WMo3S8 (P-6m2), -2.4% biaxial strain in the (0001) plane | DFT (LDA) | mean in-plane stress (negative in compression) -8.012 GPa
ScIn₂AlO₆ (Cm), under biaxial strain of +2% in the (010) plane, other dimensions fixed | DFT (LDA) | mean in-plane stress (negative in compression) 7.755 GPa
InGa₄AlSb₆ (Cm), under biaxial strain of +3% in the (001) plane, other dimensions fixed | DFT-r2SCAN | mean in-plane stress (negative in compression) 3.163 GPa
Al₃B₅N₈ (C2), (100) plane strained biaxially by +3% | rev-vdW-DF2 | mean in-plane stress (negative in compression) 17.89 GPa
delafossite CuInO₂ (R3̄m), under biaxial strain of +2% in the (0001) plane, other dimensions fixed | DFT-PBE (remark: doubtful) | mean in-plane stress (negative in compression) 4.290 GPa
KLaHfTiO₆ (Pmm2), (100) plane strained biaxially by -1.2% | DFT-PBEsol | mean in-plane stress (negative in compression) -4.248 GPa
Hg₂Sb₂Te₅ (P3̄m1), (0001) plane strained biaxially by -2% | PBE+D3(BJ) | mean in-plane stress (negative in compression) -1.096 GPa
ordered SrZr₀.₅Ti₀.₅O₃ (I4/m), under biaxial strain of +1.5% in the (100) plane, other dimensions fixed | DFT-PBEsol | mean in-plane stress (negative in compression) 5.806 GPa
sinoite (Si₂N₂O), (010) plane strained biaxially by -1.5% | DFT-PBE | mean in-plane stress (negative in compression) -4.912 GPa
14H-SiC, (101̄0) plane strained biaxially by +1.5% | DFT-r2SCAN | mean in-plane stress (negative in compression) 8.210 GPa
SnPb2Si3Ge6 (P31m), -2.4% biaxial strain in the (0001) plane | MS2 | mean in-plane stress (negative in compression) -3.166 GPa
RuPt₄ (I4/mmm), (001) plane strained biaxially by -1.5% | DFT-PBE | mean in-plane stress (negative in compression) -5.864 GPa